First-principles data

| compound | symmetry | case | theory | remark | result |
|---|---|---|---|---|---|
| Fe4RuCo4Ni | Pm | - | BLYP | doubtful: it includes the strain energy of another functional's geometry | formation energy 0.1 eV/atom |
| Ti4Ru (11-20) | R-3m, #166 | 8.8 Å film | vdW-DF-cx | doubtful: it includes the strain energy of another functional's geometry | surface energy 2.3 J/m2 |